Simulation summary

amorphous Si3N4 with 4.3 NH2 and 4.3 NH per nm², reaction N-H* + HfCp(NMe2)3 → N-Hf(C5H5)(NMe2)2* + HNMe2 (HfCp(NMe2)3 = (cyclopentadienyl)tris(dimethylamido)hafnium), 1.16 nm² cell by HSE06-D3(BJ)//r2SCAN+rVV10 (remark: r2SCAN+rVV10 missed its lab check on barriers; its edge-sharing tetrahedra may be unusually reactive; one patch of a glass that a learned potential made; the slab has a lower form) -> ΔE‡ relative to the separated reactants -0.60 eV
amorphous-like RuO2 layer on Ru(0001) with 3.8 surface OH per nm² (modelling Ru's native oxide), reaction MoCl5 → MoCl4* + Cl* at a full inhibitor layer of acetylacetone (enol) (bound by Hacac + OH* → C5H7O2* + H2O; 2.5 per nm²), less one molecule per cell,, 1.57 nm² supercell by r2SCAN+rVV10 (remark: one patch of a glass that a learned potential made) -> reacting Mo···Cl separation at the transition state 3.12 Å, reacting Cl···Ru separation at the transition state 2.38 Å
bare TiN(100), dicarbonyl(cyclopentadienyl)(ethyl)ruthenium adsorbed on a full inhibitor layer of butanethiol (bound by BuSH → C4H9S* + ½ H2; 5.6 per nm²), less one molecule per cell,, 1.78 nm² cell by rev-vdW-DF2//r2SCAN+rVV10 (remark: not checked against measurements; its electronic state is in doubt; the reference layer relaxed to a lower form) -> adsorption energy of the intact molecule, negative when bound -0.42 eV
a-HfO2 with an OH site density of 6.7 sites/nm², reaction O-H* + GaMe3 → O-GaMe2* + CH4 (GaMe3 = trimethylgallium) at a full inhibitor layer of butanethiol (bound by BuSH + OH* → C4H9S* + H2O; 3.3 per nm²), 1.19 nm² supercell, gas pressure 10 Pa by transition-state theory on rev-vdW-DF2//r2SCAN+rVV10 (remark: not checked against measurements; one patch of a glass that a learned potential made; with estimated vibrations) -> Ea(from adsorbed state, 250 °C) in the Arrhenius rate law 1.17 eV, log10[k(250 °C)/s⁻¹] for the adsorbed precursor state reacting 1.8, log10(k_−1/s⁻¹) for the reverse step at 250 °C -0.7, Arrhenius-form activation energy for release of the gaseous product from the surface at 250 °C 0.09 eV, log10 k in s⁻¹ for the product desorption step at 250 °C 11.7, log10 of the reaction probability at 250 °C -10.3
NH2/H-terminated Si(100)-(2×1) (one of each per dimer, all NH2 on the same side of the dimer row), reaction Ru(tmm)(CO)3 → Ru(tmm)(CO)2* + CO (Ru(tmm)(CO)3 = tricarbonyl(trimethylenemethane)ruthenium) at a full inhibitor layer of butanethiol (bound by BuSH + NH2* → C4H9S* + NH3; 3.4 per nm²), 1.18 nm² supercell, gas pressure 10 Pa by transition-state theory on r2SCAN+rVV10 (remark: not checked against measurements; a higher saddle may lie on the way; with estimated vibrations) -> log10(net TOF / s⁻¹) at 150 °C, without competing reactions -24.6, log10(net TOF / s⁻¹) at 250 °C, without competing reactions -19.9, log10(net TOF / s⁻¹) at 350 °C, without competing reactions -16.7
a-SiO2 with an OH site density of 4.1 sites/nm², dicarbonyl(methylcyclopentadienyl)(nitrosyl)molybdenum adsorbed on a full inhibitor layer of acetic acid (bound by AcOH + OH* → C2H3O2* + H2O; 3.4 per nm²), less one molecule per cell,, 1.45 nm² supercell, gas pressure 10 Pa by transition-state theory on rev-vdW-DF2//r2SCAN+rVV10 (remark: not checked against measurements; one patch of a glass that a learned potential made; the slab has a lower form; with estimated vibrations) -> log10 θeq of the intact molecule at 250 °C, neglecting reactions -8.8
bare (10-10) face of ruthenium, reaction MoO2Cl2 → MoO2Cl* + Cl* at a full inhibitor layer of (dimethylamino)trimethylsilane (bound by SiMe3(NMe2) → SiC5H14N* + ½ H2; 2.2 per nm²), 0.92 nm² supercell, gas pressure 10 Pa by transition-state theory on optB88-vdW//r2SCAN+rVV10 (remark: not checked against measurements; its electronic state is in doubt; r2SCAN+rVV10's magnetism here may be an artefact; with estimated vibrations) -> Ea(from adsorbed state, 400 °C) in the Arrhenius rate law 0.21 eV, log10[k(400 °C)/s⁻¹] for the adsorbed precursor state reacting 11.7, log10(k_−1/s⁻¹) for the reverse step at 400 °C 11.0, log10 of the forward rate per site in s⁻¹ at 400 °C, ignoring the reverse reaction 4.2
bare (110) face of tungsten, reaction Ru(acac)3 → Ru(acac)2* + acac* (Ru(acac)3 = tris(acetylacetonato)ruthenium), 1.48 nm² supercell, gas pressure 10 Pa by transition-state theory on r2SCAN+rVV10 (remark: this method missed its lab check on sticking probabilities; a higher saddle may lie on the way; a lower path may exist; a structure isn't fully relaxed) -> log10(k_−1/s⁻¹) for the reverse step at 250 °C 3.3
native cobalt oxide, modelled as wurtzite CoO(0001) with 5.7 bridging OH/nm², reaction MoCl5 → MoCl4* + Cl* at a full inhibitor layer of butylphosphonic acid (bound by BuPO3H2 → PC4H10O3* + H*; 2.8 per nm²), 1.40 nm² supercell by HSE06-D3(BJ)//r2SCAN+rVV10 (remark: not checked against measurements; from a constrained structure, not a true saddle) -> ΔE‡ relative to the separated reactants -0.23 eV, reaction barrier from the adsorbed state 1.17 eV, ΔETS = ETS(with inhibitor) − ETS(without inhibitor), best site on each surface 4.00 eV
La2O3(0001) (hexagonal, hydroxylated, 10.0 OH/nm²), reaction O-H* + RuO4 → O-RuO3(OH)*, 1.20 nm² supercell by HSE06-D3(BJ)//r2SCAN+rVV10 (remark: r2SCAN+rVV10 missed its lab check on barriers; an electron probably moves on adsorption; its electronic state is in doubt; the slab has a lower form; the surface has many forms, and lower ones may exist) -> reaction barrier from the adsorbed state 0.75 eV
bare (111) face of platinum, HfCl4 adsorbed on a full inhibitor layer of butylphosphonic acid (bound by BuPO3H2 → PC4H10O3* + ½ H2; 4.8 per nm²), 1.67 nm² supercell by r2SCAN+rVV10 -> shortest Cl–H distance between the molecule and an inhibitor (Cl in the molecule, H in the inhibitor) 2.21 Å, shortest Hf–O distance between the molecule and an inhibitor (Hf in the molecule, O in the inhibitor) 2.24 Å, precursor Hf height above the top non-hydrogen atom of the undisturbed layer 1.8 Å, net Bader charge of the adsorbed molecule -0.02 e
amorphous MoO3 with 4.1 OH per nm² (a model of molybdenum's native oxide), carrying the product of Mo(cht)(CO)3 → Mo(cht)(CO)2* + CO, reaction Mo(cht)(CO)2* + H2 → MoH(cht)(CO)2* + H* (with that H on an atom that held the fragment), 1.46 nm² supercell, gas pressure 10 Pa by transition-state theory on HSE06-D3(BJ)//r2SCAN+rVV10 (remark: not checked against measurements; a higher saddle may lie on the way; a lower path may exist; a spin crossing wasn't calculated; one patch of a glass that a learned potential made; the adsorbed and transition states count from slightly different forms of the surface; the precursor's own reaction is doubtful; the product can fall back, so it assumes a further step that takes 1 s; the reference surface relaxed to a lower form; the surface rearranged as it relaxed; with estimated vibrations) -> log10(net TOF / s⁻¹) at 150 °C, without competing reactions -14.3, log10(net TOF / s⁻¹) at 250 °C, without competing reactions -10.8, log10(net TOF / s⁻¹) at 350 °C, without competing reactions -8.5, log10(net TOF / s⁻¹) at 450 °C, without competing reactions -8.2
bare (110) face of molybdenum, full inhibitor layer of 1-hexene (bound by BuCHCH2 → BuCHCH2*), grafting density 3.3 molecules/nm², 1.54 nm² simulation cell by r2SCAN+rVV10 (remark: another form of the layer is likelier) -> average length of the C–Mo bonds anchoring the molecules to the surface 2.35 Å, average total Bader charge of the largest chemisorbed fragment of a molecule -0.81 e, change in surface dipole moment per simulation cell from the uninhibited surface (positive when its positive end faces outward) 1.31 e Å
bare NiAl(110), reaction Ru(dmbd)(CO)3 → Ru(dmbd)(CO)2* + CO* (Ru(dmbd)(CO)3 = tricarbonyl(2,3-dimethylbutadiene)ruthenium), 0.92 nm² cell by r2SCAN+rVV10 (remark: this method missed its lab check on barriers; a higher saddle may lie on the way) -> ΔE‡ relative to the separated reactants -1.67 eV
clean distorted cubic-phase TaN(100), HfCl4 adsorbed on a full inhibitor layer of pyridine (bound by pyridine → C5H4N* + ½ H2; 5.2 per nm²), less one molecule per cell,, 1.54 nm² supercell, gas pressure 10 Pa by transition-state theory on optB88-vdW//r2SCAN+rVV10 (remark: not checked against measurements; its electronic state is in doubt; the ideal slab's distortion is peculiar to this cell; with estimated vibrations) -> log10 θeq of the intact molecule at 250 °C, neglecting reactions 0.0
Si0.5Ge0.5(100), with OH on each dimer's Si and H on its Ge, on alternate sides of the row, reaction O-H* + Ru(EtCp)2 → O-Ru(EtCp)* + EtCpH (Ru(EtCp)2 = bis(ethylcyclopentadienyl)ruthenium) at a full inhibitor layer of (dimethylamino)trimethylsilane (bound by SiMe3(NMe2) + H* → SiC3H9* + C2H7N; 3.3 per nm²), less one molecule per cell,, 1.22 nm² cell, gas at 10 Pa by transition-state theory on optB88-vdW//r2SCAN+rVV10 (remark: not checked against measurements; one random arrangement of the alloy; with estimated vibrations) -> Ea(from adsorbed state, 250 °C) in the Arrhenius rate law 2.14 eV, log10[k(250 °C)/s⁻¹] for the adsorbed precursor state reacting -8.3, log10(k_−1/s⁻¹) for the reverse step at 250 °C 12.7, log10 of the reaction probability at 250 °C -15.8
clean C54-TiSi2(001) surface, reaction Mo(PhEt)2 → C16H19Mo* + H* (by C-H scission; Mo(PhEt)2 = bis(ethylbenzene)molybdenum), 1.57 nm² supercell by RPBE//r2SCAN+rVV10 (remark: not checked against measurements; a structure isn't fully relaxed; the slab has a lower form) -> ΔE, separated reactants → adsorbed products -0.61 eV
hydroxylated monoclinic ZrO2(-111), with 4.5 bridging OH per nm², carrying the product of O-H* + Ru(PhEt)(Et-chd) → O-Ru(PhEt)(Et-chd·H)*, H2 adsorbed, 1.33 nm² supercell, gas pressure 10 Pa by transition-state theory on optB88-vdW//r2SCAN+rVV10 (remark: not checked against measurements) -> log10 θeq of the intact molecule at 250 °C, neglecting reactions -7.4
pristine (100) surface of TiC, reaction [C4H9S]* + Ru(EtCp)2 → EtCp* + [C4H9S]Ru(EtCp) (Ru(EtCp)2 = bis(ethylcyclopentadienyl)ruthenium) at a full inhibitor layer of butanethiol (bound by BuSH → C4H9S* + H*; 2.5 per nm²), less one molecule per cell,, 1.21 nm² supercell, gas pressure 10 Pa by transition-state theory on optB88-vdW//r2SCAN+rVV10 (remark: not checked against measurements; no saddle was found; the products lie above the transition state; with estimated vibrations) -> log10 of the reaction probability at 250 °C -18.2
Cu2O(100) with 5.6 bridging OH per nm² (a model of copper's native oxide), carrying the product of Mo(C6H6)2 → C12H11Mo* + H* (by C-H scission), H2 adsorbed, 1.43 nm² supercell by HSE06-D3(BJ)//r2SCAN+rVV10 (remark: not checked against measurements; the precursor's own reaction is doubtful) -> adsorption energy of the intact molecule, negative when bound -0.13 eV
Ge(100)-(2×1) with two H per dimer, one on each dimer atom, reaction MoF6 → MoF5* + F*, 1.28 nm² supercell, gas pressure 10 Pa by transition-state theory on r2SCAN+rVV10 (remark: this method missed its lab check on sticking probabilities; a structure isn't fully relaxed; an electron probably moves on adsorption; its electronic state is in doubt; with estimated vibrations) -> log10(ν / s⁻¹) of the reaction out of the adsorbed state at 250 °C 11.5, log10[k(250 °C)/s⁻¹] for the adsorbed precursor state reacting -5.3
bare Co(0001), tricarbonyl(cycloheptatriene)molybdenum adsorbed, 0.84 nm² cell, gas at 10 Pa by transition-state theory on rev-vdW-DF2//r2SCAN+rVV10 (remark: this method missed its lab check on desorption) -> log10 θeq of the intact molecule at 250 °C, neglecting reactions 0.0
bare (111) face of copper, reaction Ru(tmm)(CO)3 → Ru(CO)3* + tmm* (Ru(tmm)(CO)3 = tricarbonyl(trimethylenemethane)ruthenium) at a full inhibitor layer of octylphosphonic acid (bound by OctPO3H2 → PC8H18O3* + ½ H2; 5.4 per nm²), less one molecule per cell,, 1.48 nm² supercell by rev-vdW-DF2//r2SCAN+rVV10 (remark: not checked against measurements; a surface atom is drawn up, over an unknown barrier; from a constrained structure, not a true saddle; its electronic state is in doubt; the inhibitors move aside, over an unknown barrier; the reference layer relaxed to a lower form) -> ΔE‡ relative to the separated reactants 3.30 eV, reaction barrier from the adsorbed state 3.63 eV, ΔETS = ETS(with inhibitor) − ETS(without inhibitor), best site on each surface 3.30 eV
amorphous Al2O3 with 7.2 F per nm², reaction F* + HfCl4 → Cl* + HfFCl3 at a full inhibitor layer of (dimethylamino)trimethylsilane (bound by SiMe3(NMe2) → SiMe3(NMe2)*; 0.9 per nm²), 1.11 nm² cell by rev-vdW-DF2//r2SCAN+rVV10 (remark: not checked against measurements; from a constrained structure, not a true saddle; one patch of a glass that a learned potential made; the slab has a lower form) -> ΔE‡ relative to the separated reactants -0.50 eV, reaction barrier from the adsorbed state 0.65 eV, ΔETS = ETS(with inhibitor) − ETS(without inhibitor), best site on each surface 0.02 eV
a-Ta2O5 (4.7 OH nm⁻²) bearing O-Ru(dmpd)* from O-H* + Ru(dmpd)2 → O-Ru(dmpd)* + Hdmpd, reaction Ru(dmpd)* + H2 → RuH* + Hdmpd, 1.27 nm² supercell by optB88-vdW//r2SCAN+rVV10 (remark: not checked against measurements; one patch of a glass that a learned potential made; the precursor's own reaction is doubtful; the reference surface relaxed to a lower form; the saddle covers only part of the step; the slab has a lower form) -> reaction barrier from the adsorbed state 0.23 eV, ΔE‡ relative to the separated reactants -0.11 eV
a-TiO2 with an OH site density of 4.1 sites/nm², reaction Mo(C6H6)2 → Mo(C6H6)* + C6H6, 1.46 nm² supercell, gas pressure 10 Pa by transition-state theory on rev-vdW-DF2//r2SCAN+rVV10 (remark: this method missed its lab check on sticking probabilities; a lower path may exist; a spin crossing wasn't calculated; a structure isn't fully relaxed; one patch of a glass that a learned potential made; the saddle covers only part of the step; the saddle may be that of another motion) -> log10 of the reaction probability at 250 °C -5.7
amorphous Si2N2O (1.7 NH2/nm², 3.4 OH/nm², 3.4 NH/nm²), reaction N-H* + RuCp2 → N-Ru(C5H5)* + CpH (RuCp2 = bis(cyclopentadienyl)ruthenium), 1.18 nm² supercell by r2SCAN+rVV10 (remark: not checked against measurements; its edge-sharing tetrahedra may be unusually reactive; one patch of a glass that a learned potential made; the slab has a lower form) -> ΔE, separated reactants → adsorbed products 0.89 eV, reaction energy to the fully separated products, referenced to the separated reactants 2.68 eV, E_des of the gaseous product 1.79 eV
bare CoSi2(111), ending in a Si-Co-Si trilayer, MoCl5 adsorbed, 1.10 nm² cell by transition-state theory on optB88-vdW//r2SCAN+rVV10 (remark: not checked against measurements; a lower, reacted state exists) -> Arrhenius E_des for intact molecular desorption at 250 °C 2.22 eV, 150 °C rate constant for desorption as the intact molecule, as log10(k/s⁻¹) -8.0, 250 °C rate constant for desorption as the intact molecule, as log10(k/s⁻¹) -3.0, 350 °C rate constant for desorption as the intact molecule, as log10(k/s⁻¹) 0.5, 450 °C rate constant for desorption as the intact molecule, as log10(k/s⁻¹) 2.9
amorphous WO3, OH coverage 4.1 nm⁻² (native WOx model), reaction Ru(chd)(CO)3 → C9H7O3Ru* + H* (by C-H scission; Ru(chd)(CO)3 = tricarbonyl(1,3-cyclohexadiene)ruthenium), 1.46 nm² supercell by r2SCAN+rVV10 (remark: this method missed its lab check on barriers; a higher saddle may lie on the way; an unconfirmed saddle; one patch of a glass that a learned potential made) -> reaction barrier from the adsorbed state 2.07 eV, ΔE‡ relative to the separated reactants 1.27 eV
rutile SnO2(110) with 4.7 nm⁻² terminal OH and 4.7 nm⁻² bridging OH, reaction O-H* + MoO2Cl2 → O-MoO2Cl* + HCl at a full inhibitor layer of (dimethylamino)trimethylsilane (bound by SiMe3(NMe2) + H* → SiC3H9* + C2H7N; 2.3 per nm²), 1.29 nm² supercell, gas pressure 10 Pa by transition-state theory on HSE06-D3(BJ)//r2SCAN+rVV10 (remark: not checked against measurements; from a constrained structure, not a true saddle; sensitive to the slab's thickness; the products lie above the transition state; with estimated vibrations) -> Ea(from adsorbed state, 400 °C) in the Arrhenius rate law 0.58 eV, log10[k(400 °C)/s⁻¹] for the adsorbed precursor state reacting 8.2, log10 of the reaction probability at 400 °C -7.3
bare tetragonal W2N(001), β-Mo2N-type, reaction Hf(NMe2)4 → Hf(NMe2)3* + NMe2* (Hf(NMe2)4 = tetrakis(dimethylamido)hafnium), 1.46 nm² supercell, gas pressure 10 Pa by transition-state theory on optB88-vdW//r2SCAN+rVV10 (remark: r2SCAN+rVV10 missed its lab check on sticking probabilities; its electronic state is in doubt; the saddle may be that of another motion; the slab has a lower form; with estimated vibrations) -> log10[k(250 °C)/s⁻¹] for the adsorbed precursor state reacting 8.4